{"formula": "clean Ir(111)", "case": "band of the symmetric Ta-Cl stretch of Cl bonded to Ir and Ta (one mode per cell) at the reacting site after the step TaCl5 → TaCl4* + Cl*, 1.0 nm² cell", "xc": "GGA-PBEsol", "remark": "such values missed their lab check in r2SCAN+rVV10; the product may have lower forms", "vibrational frequency in the harmonic approximation [1/cm]": 310}
{"formula": "CH3CH2O on Cl/Ru(0001) at an Cl precoverage of 5.9 atoms/nm²", "case": "1.02 nm² cell", "xc": "optB88-vdW//rev-vdW-DF2", "remark": "the same calculation in rev-vdW-DF2 missed its lab check on clean surfaces", "reaction energy to form it from the gases CH4, H2O and H2 [eV]": 0.97, "change in adsorption energy relative to the clean surface (positive = weaker binding) [eV]": 0.35}
{"formula": "clean (110) surface of GaAs", "case": "C atom (bonded to 3 H and N; one of 8 alike) of intact adsorbed Hf(NMe2)4, coverage 0.74 per nm²", "xc": "r2SCAN ΔSCF on r2SCAN+rVV10 geometries", "remark": "not checked against measurements", "core-level shift of C 1s, referenced to C bonded to 3 H and N in isolated Hf(NMe2)4, mean of 8 such atoms [eV]": -0.15, "ground-state (initial-state) contribution to the C 1s binding-energy shift relative to C bonded to 3 H and N in gaseous Hf(NMe2)4, averaged over 8 such atoms [eV]": 1.29, "screening (final-state) component of the C 1s XPS shift relative to the 8-atom average for C bonded to 3 H and N in free Hf[N(CH3)2]4 molecules [eV]": -1.44}
{"formula": "reaction Ti(CH3)2Cp2* → Ti(CH2)(CH3)Cp2* + H* on Si-terminated C54-TiSi2(111) precovered with 5.5 I per nm²", "case": "1.82 nm² cell", "xc": "rev-vdW-DF2", "remark": "this method missed its lab check on clean surfaces' barriers; the surface itself rearranges; the layer rearranges into a higher form than its reference, and a lower one may exist", "barrier height from the adsorbed reactant to the transition state [eV]": 1.40}
{"formula": "P on Si's site with added H near the interface of Si3N4 on Si(001)", "case": "1.2 Å into the Si from interface 1", "xc": "r²SCAN", "remark": "one site in one model; not checked against measurements", "reaction energy ΔE for passivation with a reservoir of H2 molecules (Fermi level in the middle of the silicon band gap, negative when exothermic) [eV]": 0.02}
{"formula": "gaseous Y(NMe2)2(OH)", "case": "name: bis(dimethylamido)(hydroxo)yttrium", "xc": "binary-encounter-Bethe (BEB) theory on G0W0 levels//ωB97X-D3(BJ)", "remark": "not checked against measurements", "total electron ionization cross section at 8 eV [Å²]": 0.0691, "total electron ionization cross section at 10 eV [Å²]": 0.925, "total electron ionization cross section at 12 eV [Å²]": 2.22, "total electron ionization cross section at 15 eV [Å²]": 4.82, "total electron ionization cross section at 20 eV [Å²]": 10.3, "total electron ionization cross section at 30 eV [Å²]": 17.7}
{"formula": "α-germanium", "case": "defect pair of an Al substitutional and F in an interstitial position (Al_Ge–F_i), at the measured lattice, charge 0, C1 but nearly Cs symmetry, atom: the defect's F, with 1 Al and 1 Ge as neighbours", "xc": "r²SCAN", "remark": "the cell may be too small", "largest eigenvalue of the on-site force-constant matrix (all other atoms held fixed) [eV/Å²]": 22.6, "second-largest eigenvalue of the single-atom Hessian (all other atoms frozen) [eV/Å²]": 2.74, "minimum principal value of the onsite force-constant tensor Φii (all other atoms clamped) [eV/Å²]": 0.76}
{"formula": "interstitial-type O defect near the boundary of non-crystalline HfO2 on non-crystalline In3GaZn2O8", "case": "5.1 Å into the amorphous HfO2 from interface 1, bonded to 3 Hf + 1 O at charge +2, bonded to 3 Hf at charge -2", "xc": "r²SCAN", "remark": "one site in one model; a metastable level in HSE06; the glass itself may hold the carrier; includes a wider rearrangement of the stack; the defect moves or rebonds away from this site; the same calculation in HSE06 missed its lab check", "defect level (-1/-2) above EV of a-In3GaZn2O8 [eV]": 0.13}
{"formula": "polar orthorhombic (Pca21) HfO2 with N on 1.56% of the anion sites and F on 1.56% of the anion sites", "case": "stress-free, Hf32O62NF cell, lowest unconstrained path found for polarization reversal in 32 formula units", "xc": "r²SCAN", "remark": "not checked against measurements", "polarization switching barrier [meV per formula unit]": 63.1}
{"formula": "bond scission of adsorbed CHOH that gives CH* and OH* on the Al-terminated (10-11) surface of Ni2Al3", "xc": "harmonic transition-state theory on RPBE//rev-vdW-DF2", "log10 of the forward rate constant in s⁻¹ at 200 °C": 10.6, "log10 of the forward rate constant in s⁻¹ at 300 °C": 11.1, "log10 of the forward rate constant in s⁻¹ at 400 °C": 11.5, "log10 of the site-normalized backward rate constant in s⁻¹ at unit coverages, 300 °C": -13.4}
{"formula": "isolated Hf adatom at a close-packed step edge of Au(100)", "xc": "transition-state theory on PBEsol", "remark": "the same calculation in r2SCAN+rVV10 missed its lab check on barriers; the adatom is metastable, as it's lower once it enters or rearranges the surface; the prefactor is assumed, and may be tenfold off", "single-path hop rate of a step-attached adatom along the step foot at 25 °C [s⁻¹]": 28000, "single-path hop rate of a step-attached adatom along the step foot at 100 °C [s⁻¹]": 1.7e+06, "single-path hop rate of a step-attached adatom along the step foot at 250 °C [s⁻¹]": 1.9e+08, "single-path hop rate of a step-attached adatom along the step foot at 400 °C [s⁻¹]": 2.8e+09}
{"formula": "the gas-phase ligand exchange TaH2I3 + SiH4 → TaH3I2 + SiH3I", "xc": "PBE0-D3(BJ)//ωB97X-D3(BJ)", "remark": "not checked against measurements; the saddle lies below the separated products", "ΔH‡(298 K) relative to separated reactants on the singlet surface [kJ mol⁻¹]": 64.4}